Within PBE0-D3(BJ)/SMD//B3LYP-D4 with no outer waters and a literature proton hydration energy, H⁺ dissociation from C4H14N3⁺ (the conjugate acid of C4H13N3) in aqueous medium (ligand, in any protonation state: diethylenetriamine) (remark: the same calculation in ωB97M-V/SMD missed its lab check; the method's mean absolute error on like measurements is 3.8 log units) is found to have a pKa at 25 °C of 12.9.